[PBE] Hf2Si8TaTi in Pm (remark: doubtful: it includes the strain energy of another functional's geometry): energy of mixing from HfTiSi4 and HfTaSi4 in the P21/m structure = -3.667 meV/atom